DFT results

With B2GP-PLYP-D3(BJ)//ωB97X-D3(BJ), we obtain for the gas-phase dissociative ionization e⁻ + Zr(NH2)2(NMe2) → Zr(NH2)(NMe2)⁺ + NH2 + 2 e⁻ (remark: not checked against measurements) a thermochemical threshold energy at 0 K of 10.12 eV.